Simulation summary

Formula & Symmetry & System & Theory & E_ZPL (electron capture, initial charge +1) [eV] & Lattice reorganization energy λ (e⁻ capture, initial q = +1) [eV] & PL peak position for radiative electron capture by the +1 charge state [eV] & PL band width W(300 K) for electron capture by the +1 state [eV] \\
\hline
Cs3LiTi7O16 & #1 & O self-interstitial & r2SCAN with HSE06 band edges & 3.07 & 1.47 & 1.61 & 0.88 \\